Crystal & Symmetry & System & Theory & Remark & Result \\
\hline
a-In–Ga–Zn–O with cation ratio In:Ga:Zn = 1:3:2 & - & O atom (bonded to 2 Ga and 1 Zn; 3.28 Å from the defect) at an O vacancy (charge +2; the missing O was bonded to 2 In and 2 Zn; nearest metals In at 2.0 Å, In at 2.2 Å, Zn at 2.7 Å, Zn at 3.2 Å and Zn at 3.7 Å) & LAK on r2SCAN geometries & such values missed their lab check; a learned potential made the glass & ¹⁷O quadrupole coupling C_Q (eQV_zz/h) 5.56 MHz \\
gas-phase oxidative addition IrCp(CO) + NH3 → IrH(NH2)Cp(CO) & - & - & CCSD(T)//ωB97X-D3(BJ) & the same calculation in ωB97M-V missed its lab check on activation energies; strong spin-orbit coupling is left out; its basis overbinds saddles with such heavy atoms, so the barrier is probably too low & activation enthalpy ΔH‡ at 298 K for the singlet pathway from isolated reactants -63.0 kJ mol⁻¹ \\
the reaction SiC* → C* + Si* on Rh(111) & - & - & rev-vdW-DF2 & not checked against measurements & ΔE_rxn (species adsorbed separately) -0.47 eV \\
Hf₀.₅Zr₀.₅O₂ (polar orthorhombic Pca2₁) doped with Y on 6.25% of the cation sublattice and charge-balanced by vacancies on 1.56% of O sites & - & zero stress, one Hf₁₅Zr₁₅Y₂O₆₃ SQS supercell, coherent switching path through the t-phase & PBEsol & not checked against measurements & ferroelectric switching barrier 43.9 meV per formula unit; E_reversed − E_initial (dopants fixed in place) 14.9 meV per formula unit; spontaneous polarization Ps (half the switched charge along c) 49.4 μC/cm² \\
polar orthorhombic (Pca21) Hf0.5Zr0.5O2 & - & (111) film at 0% biaxial strain, one quasi-random Hf16Zr16O64 cell, lowest unconstrained path found for polarization reversal in 32 formula units & r2SCAN & not checked against measurements & ferroelectric switching barrier 62.1 meV per formula unit \\
lithium silver germanide LiAg₂Ge & Fm3̄m & - & RPBE & not checked against measurements & (ħω_p)² 36.1 eV² \\
one Pt atom adsorbed on 4% biaxially tensile-strained free-standing pristine monolayer h-BN & - & - & r2SCAN+rVV10 & not checked against measurements & energy barrier for passing through the monolayer from the landing site 4.73 eV \\
silicon (100) surface in the 2×1 reconstruction with one hydrogen atom bonded to each dimer atom & - & B atom (in B2H5; bonded to 4 H and B) of the adsorbed product of the step Si-H* + B2H6 → Si-B2H5* + H2, coverage = 0.85/nm2 & PBEsol ΔSCF on r2SCAN+rVV10 geometries & not checked against measurements; the product may have lower forms; less sure, as electrons probably drifted into a level that the hole pulls down & BE(B 1s) − BE(B 1s, B bonded to 4 H and B in B₂H₆ gas) -2.20 eV \\
single molybdenum adatom on Ta(110) whose surface layer is a quarter Ti & - & - & PBEsol & not checked against measurements; the added element's arrangement is assumed & surface migration energy by the hopping mechanism, easiest direction 0.697 eV \\
[SiF₅(OH)]²⁻ in aqueous solution & - & octahedral, S = 0 & B3LYP-D4/C-PCM with no outer waters & - & highest ν_harm 3841 cm-1 \\
substitutional F at the O site in a-InGaZnO with In:Ga:Zn = 1:3:6 & - & averaged over sites & HSE06 (relaxed in HSE06) & a learned potential made the glass; not checked against measurements; some of its traps are shallow in r2SCAN, and may ionise in a larger cell & (+/−) thermodynamic transition level below the conduction band edge -0.46 eV \\
amorphous Si₃N₄ slab terminated by NH₂ (4.3 nm⁻²) and NH (4.3 nm⁻²) & - & C atom (in C4H8O; bonded to 2 H and 2 C; one of 2 alike) of reacted butanal (inserted into a surface Si-N bond), coverage = 0.86/nm2 & PBEsol ΔSCF on r2SCAN+rVV10 geometries & its lab check passed, but had no case like this; one small patch, and a learned potential made the glass; the surface is metastable, as it has a lower form; other products may be lower & C 1s XPS binding energy referred to the vacuum level of the surface before adsorption and calibrated to a single measured peak 289.12 eV \\
the gas-phase dissociative electron attachment e⁻ + Si(GeH3)F3 → SiF3 + GeH3⁻ & - & - & ωB97M-V//ωB97X-D3(BJ) & not checked against measurements & thermochemical threshold Eth(0 K) 1.79 eV \\
c-Si (Fd-3m) at a substitutional As doping level of 3.9×10²⁰ cm⁻³ (atomic fraction 0.781%) & - & neutral dopants on a regular lattice, r2SCAN cell of the dopant-free crystal, SOC off & HSE06 on r2SCAN geometries & not checked against measurements & M_rms·V_cell for dopant scattering of electrons (q = 0.58 Å⁻¹, states 0.04 eV from Ec) 35 eV Å³ \\
SiCl₃N(CH₃)₂ surface species on a NbSi₂(101̄2) slab with silicon termination & - & - & r2SCAN+rVV10//rev-vdW-DF2 & the same calculation in rev-vdW-DF2 missed its lab check on binding energies & harmonic-oscillator adsorption free energy at 10 Pa, 200 °C 0.65 eV; harmonic-oscillator adsorption free energy at 10 Pa, 300 °C 0.92 eV; harmonic-oscillator adsorption free energy at 10 Pa, 400 °C 1.19 eV \\
third transition state in the aqueous cleavage of the Ge-N bond of Ge(OH)3-NHGe(OH)3 (a cluster model of the oxidised surface of a nitride of Ge) by OH⁻ & - & 3 further explicit waters, etchant at 1 mol/L, associative path; at this point: H transfer & ωB97M-V/SMD//B3LYP-D4 & - & Wiberg bond index of the Ge–N bond to the leaving group 0.33; q_IAO(central Ge) 1.66 e; IAO-derived partial atomic charge on the N being displaced -0.91 e \\